compound, symmetry, case, theory, remark, result
Mg₂RuCu, No. 123, "+3% (110) biaxial strain, out-of-plane dimension fixed", DFT-PBEsol, -, "density of states within about 0.2 eV of the Fermi level 0.482 states/eV per atom; mean Fermi velocity 4.223 10⁵ m/s; energy relative to the unstrained cell 18.57 meV/atom; mean in-plane stress, positive in tension 6.432 GPa"
SrCoNi4, P-6m2, -, DFT-PBEsol, -, density of states within about 0.2 eV of the Fermi level 1.407 states/eV per atom; spin polarisation near the Fermi level -69.17 %; largest spin moment on one atom 1.661 μB
PdCoNi₂Ge₂, No. 187, -, DFT-HSE06, -, density of states within about 0.2 eV of the Fermi level 0.435 states/eV per atom
MnFeNi₂, No. 47, -, DFT-PBEsol, not the ground state, density of states within about 0.2 eV of the Fermi level 1.242 states/eV per atom; mean Fermi velocity 2.261 10⁵ m/s; spin polarisation near the Fermi level 39.25 %; largest spin moment on one atom 2.284 μB
Zr₅N₄, No. 166, under an applied pressure of 10 GPa, DFT-PBEsol, -, density of states within about 0.2 eV of the Fermi level 0.469 states/eV per atom
Ta3Ni4, I4/mmm, -, DFT (LDA), -, density of states within about 0.2 eV of the Fermi level 0.523 states/eV per atom
Ni₃Au₂Ga₂, No. 12, cell parameters taken from Pd₃Au₂Ga₂, optB88-vdW, -, density of states within about 0.2 eV of the Fermi level 0.613 states/eV per atom
BaAu₂, No. 191, -, r²SCAN+SOC, -, density of states within about 0.2 eV of the Fermi level 0.338 states/eV per atom
Zr₅Si₄, No. 166, +2.25% equibiaxial strain in (0001), WC, -, density of states within about 0.2 eV of the Fermi level 0.391 states/eV per atom
MgPd₆Al, No. 123, -, DFT-r2SCAN, -, density of states within about 0.2 eV of the Fermi level 0.885 states/eV per atom; shear modulus (Hill average) 40.32 GPa; Young's modulus (Hill average) 111.5 GPa; elastic constant C11 177.7 GPa; elastic constant C12 145.5 GPa; elastic constant C13 150.6 GPa
Hf₂S, No. 194, -0.8% [1-100] uniaxial strain, SCAN+rVV10, doubtful, density of states within about 0.2 eV of the Fermi level 0.442 states/eV per atom
Ca₂Sn₄BiSb₃, No. 6, -, DFT-HSE06, -, density of states within about 0.2 eV of the Fermi level 0.291 states/eV per atom
NbMoRuCo, No. 216, -1.2% [111] uniaxial strain, AM05, -, density of states within about 0.2 eV of the Fermi level 1.547 states/eV per atom; mean Fermi velocity 1.894 10⁵ m/s; spin polarisation near the Fermi level -29.20 %; largest spin moment on one atom 0.491 μB
MnNi6In, P4/mmm, -, DFT-PBEsol, -, density of states within about 0.2 eV of the Fermi level 1.061 states/eV per atom; spin polarisation near the Fermi level -9.56 %; largest spin moment on one atom 3.026 μB; magnetocrystalline anisotropy (positive for an easy axis) 0.013 meV/atom; magnetocrystalline anisotropy per volume (positive for an easy axis) 0.178 MJ/m³; orbital moment of the most magnetic element 0.017 μB
NbMo₂Se₂Te₄, No. 156, -, DFT-r2SCAN, -, density of states within about 0.2 eV of the Fermi level 0.497 states/eV per atom
W2PdPtNi2, P4mm, -, HLE17, -, density of states within about 0.2 eV of the Fermi level 0.787 states/eV per atom
BaMgAgGa, No. 160, under an applied pressure of 3 GPa, DFT-r2SCAN, -, density of states within about 0.2 eV of the Fermi level 0.568 states/eV per atom; mean Fermi velocity 3.642 10⁵ m/s
Pb₂CdTe₃, No. 139, cell parameters taken from Hg₂CdTe₃, MS-PBEl, -, density of states within about 0.2 eV of the Fermi level 0.190 states/eV per atom
Au₃Mg, No. 139, "uniaxial [001] strain of +2%, laterally clamped", DFT-r2SCAN, -, "density of states within about 0.2 eV of the Fermi level 0.284 states/eV per atom; mean Fermi velocity 12.19 10⁵ m/s; energy relative to the unstrained cell 3.214 meV/atom; uniaxial stress, positive in tension 2.954 GPa"
Pb₂RuBiO₆, No. 225, -, MVS, -, density of states within about 0.2 eV of the Fermi level 0.065 states/eV per atom; spin polarisation near the Fermi level -84.55 %; largest spin moment on one atom 2.187 μB
SrPdTl, No. 189, -, DFT-r2SCAN, doubtful, density of states within about 0.2 eV of the Fermi level 0.407 states/eV per atom
La₄RhAu₂In, No. 166, under an applied pressure of 1.5 GPa, DFT-r2SCAN, -, density of states within about 0.2 eV of the Fermi level 0.609 states/eV per atom
Lu₃GaO, No. 221, -, TM, -, density of states within about 0.2 eV of the Fermi level 0.605 states/eV per atom
TiRh5, Cmmm, -, WC, -, density of states within about 0.2 eV of the Fermi level 1.083 states/eV per atom
HfN, No. 189, +1.5% equibiaxial strain in (0001), MS2, -, density of states within about 0.2 eV of the Fermi level 0.622 states/eV per atom
CrPt₅As, No. 123, -, WC, -, density of states within about 0.2 eV of the Fermi level 0.836 states/eV per atom; spin polarisation near the Fermi level 76.55 %; largest spin moment on one atom 2.887 μB
LaTa2Si2, I4/mmm, -, rMS-RPBEl, -, density of states within about 0.2 eV of the Fermi level 0.355 states/eV per atom
UCuSn, No. 194, "+3% (0001) biaxial strain, out-of-plane dimension fixed", DFT-r2SCAN, -, "density of states within about 0.2 eV of the Fermi level 0.851 states/eV per atom; spin polarisation near the Fermi level 31.08 %; largest spin moment on one atom 2.552 μB; energy relative to the unstrained cell 24.17 meV/atom; mean in-plane stress, positive in tension 5.964 GPa"
Mn₆CN₂, No. 162, under an applied pressure of 10 GPa, optB88-vdW, -, density of states within about 0.2 eV of the Fermi level 0.967 states/eV per atom; spin polarisation near the Fermi level 14.91 %; largest spin moment on one atom 1.644 μB
Ce₂Pt₄ZnSn₃, No. 115, -2.25% equibiaxial strain in (110), DFT-HSE06, -, density of states within about 0.2 eV of the Fermi level 0.410 states/eV per atom; spin polarisation near the Fermi level 3.17 %; largest spin moment on one atom 0.996 μB
LaLi₃Al₂, No. 191, +0.5% [11-20] uniaxial strain, sX-LDA, "doubtful: the cells may differ in a second way, such as a distortion that only some of them made, so their differences needn't come from the stated change", density of states within about 0.2 eV of the Fermi level 0.587 states/eV per atom
Fe2PtNiN, P4/mmm, at 15 GPa, v2-sregTM, -, density of states within about 0.2 eV of the Fermi level 0.675 states/eV per atom; spin polarisation near the Fermi level -63.40 %; largest spin moment on one atom 2.573 μB